Sn2GeSi (P-4m2) by PBE+D3 (remark: doubtful) → shear modulus (Hill average) 29.73 GPa, Young's modulus (Hill average) 74.40 GPa, elastic constant C11 94.21 GPa, elastic constant C12 18.86 GPa, elastic constant C13 35.89 GPa, elastic constant C33 78.61 GPa